Calculated properties

At the SevenNet-l3i5 (machine-learned potential) level, Pb<sub>3</sub>Au<sub>8</sub>Ge (P-4m2) (remark: doubtful: the cell and its end members may not have kept one structure) shows a formation energy referenced to the Fd-3m phases of Au<sub>2</sub>Pb and Au<sub>2</sub>Ge of -7.158 meV per atom.